Calculated properties

La3Pd2O6 in I4/mmm was studied in r²SCAN, where its total magnetic moment per atom equals 0.00 μ_B/atom.
Within r²SCAN, NASICON-type BaZr4(PO4)6 is found to have a total magnetic moment per atom of 0.00 μ_B/atom.
Within r2SCAN+rVV10, TiNb2Te6 in P-31m, #162 is found to have a total magnetic moment per atom of 0.00 μ_B/atom.
ScHf3N in Pmn21, #31 was studied in r²SCAN, where its total magnetic moment per atom equals 0.00 μ_B/atom.